Calculated properties

[DFT-r2SCAN] ScPdSn (space group Pnma): formation energy = -0.85 eV atom⁻¹
[DFT-r2SCAN] RhInSb (space group No. 216), (111) surface: DFT-r2SCAN adsorption energy of atomic oxygen = 1.19 eV, DFT-r2SCAN adsorption energy of atomic carbon = 3.62 eV, E_ads(C) − E_ads(O) (r2SCAN) = 2.429 eV
[DFT-r2SCAN] zinc-blende CdSe (space group F-43m): density ρ = 5.51 g/cc, cohesive energy = 2.56 eV atom⁻¹ [lab value: density = 5.67 g/cm³ (zincblende); CdSe (P63mc): cohesive energy = 2.46 eV per atom (Born-Haber cycle)]
[DFT-r2SCAN] Y₈WNi₈Bi₇ (space group No. 216), (110) surface: E_surf = 1.10 J/m^2
[r²SCANh] YWN₂ (space group No. 2): computed minimum vertical gap between the valence and conduction bands = 0.87 eV, density ρ = 10.64 g/cc, ΔE vs. competing phases = 211 meV atom⁻¹
[DFT-r2SCAN] ilmenite-type manganese metagermanate: formation energy = -1.89 eV atom⁻¹
[DFT-r2SCAN] ZnBeSi2N4 (space group I-4): density ρ = 4.17 g/cc, ΔE vs. competing phases = 51 meV atom⁻¹, cohesive energy = 5.34 eV atom⁻¹
[DFT-r2SCAN] RuCuGa₂ (space group No. 225): formation energy = -0.13 eV atom⁻¹